Calculated properties

| crystal | system | functional | remark | result |
|---|---|---|---|---|
| LiF(100) | top Li atom (originally bonded to 5 F), 1.18 nm² cell | r2SCAN+rVV10 | - | Bader partial charge on the lithium atom 0.92 e; d_min(Li–surface) 1.95 angstrom |
| reaction Co(acac)* + O* → Co* + CH3C(O)2CHC(CH3)O* on Co(0001) | acac: acetylacetonate | harmonic transition-state theory on RPBE//rev-vdW-DF2 | only an estimate, as no saddle converged | 200 °C forward rate constant per site at unit coverages, log10(k/s⁻¹) -2.5; 300 °C forward rate constant per site at unit coverages, log10(k/s⁻¹) 0.1; 400 °C forward rate constant per site at unit coverages, log10(k/s⁻¹) 1.9; log10(k_rev/s⁻¹) at 300 °C, per site at unit coverages 8.6 |